With DFT (LDA), we obtain for ZrV2SSe5 in P3m1 (-3.6% biaxial strain in the (0001) plane, other dimensions held) a near-Fermi-level density of states (DOS, window half-width ≈ 0.2 eV) of 0.664 states/eV per atom, a spin polarisation near the Fermi level of -0.01 % and a maximum local spin moment of 0.174 μB.
Calculations on Ag2AlGaTe4 in I-4 with WC (remark: doubtful: it includes the strain energy of another functional's geometry) yield a ΔEf of -0.26 eV per atom.
Calculations on HfCrC in P3m1 (lattice parameters set to HfMoC values) with DFT (PBEsol) yield a near-Fermi-level density of states (DOS, window half-width ≈ 0.2 eV) of 0.923 states/eV per atom, a mean Fermi speed of 1.985 10⁵ m/s, a spin polarisation near the Fermi level of -34.87 %, a maximum local spin moment of 1.179 μB, a direction-averaged Drude plasma frequency of 3.161 eV and a ħω_p,ab of 3.396 eV.
Calculations on WReO6 in P4/mmm (under 12 GPa pressure) with DFT (PBE) (remark: doubtful) yield a shortest bond length from Re to its first coordination sphere of 1.860 Å.
Calculations on PbMgSSe in Pmm2 with PBE0@PBE yield a calculated min. direct gap of 3.038 eV.
With DFT (r2SCAN), we obtain for Ge3SeTe2 in C2/m (under 1 GPa pressure) a maximum first-shell bond length around selenium of 2.858 Å and a relative volume change of -1.750 %.
Measurements on Sn (I41/amd) find a Young's modulus of 54.3 GPa (polycrystal, 291 K, cast, static or longitudinal vibrations). Measurements on Sn (β (tetragonal), I41/amd) find a shear modulus of 20.6 GPa. With PBE+D3(BJ), we obtain for bct tin in I4/mmm a near-Fermi-level density of states (DOS, window half-width ≈ 0.2 eV) of 0.549 states/eV per atom, a mean Fermi speed of 15.28 10⁵ m/s, a modulus of rigidity (Hill average) of 11.29 GPa, a Hill-averaged Young's modulus of 31.51 GPa, a C11 of 55.12 GPa and a C12 of 45.49 GPa.
Calculations on SiCu3 in Pm-3m with DFT (PBE) yield a frequency of the lowest Γ-point optical mode (negative values denote imaginary frequencies) of 130.3 cm⁻¹.